Calculated properties

- HfGeSiO6 (No. 3): GGA-PBE (remark: doubtful: it includes the strain energy of another functional's geometry) formation energy from the elements -2.5 eV/atom
- Ba2TiSnO6 (No. 123): MACE-MPA-0 (machine-learned potential) bulk modulus K 145 GPa